Computed values

Formula & Case & Method & Remark & Quadrupole coupling C_Q of ¹⁷O [MHz] & Field-gradient asymmetry η \\
\hline
amorphous InGaZnO4 (a-InGaZnO4) & O atom (of a hydroxyl; neighbours Zn at 1.92 Å (which has 3 O), Zn at 2.15 Å (5 O), In at 2.18 Å (7 O); H at 0.989 Å; 0.99 Å from the defect) at interstitial H (charge -1; as a hydroxyl; nearest metals Zn at 2.5 Å, Zn at 2.6 Å, In at 2.6 Å, In at 2.8 Å and Ga at 2.9 Å) & HSE06 on r²SCAN geometries & such values missed their lab check; a learned potential made the glass; metals trap two of the electrons, and in HSE06 such forms are almost never as stable as charge +1; includes a lasting rearrangement of the glass; the sign means little, as η is near 1 & 5.30 & 0.80 \\